First-principles data

low-density amorphous structure of InGaZnO$_{4}$ at 4.75 grams per cubic centimetre, O atom (bonded to 3 In at 2.08 to 2.12 Å), undefected host, quenched structure no. 7 by r2SCAN meta-GGA (remark: such values missed their lab check; a learned potential made the glass) -> ¹⁷O quadrupolar coupling constant C_Q 4.82 MHz, EFG tensor asymmetry 0.50